Simulation summary

With r2SCAN meta-GGA, we obtain for RuSr3O6 (R-3) a calculated insulating-spin bandgap of 1.57 eV.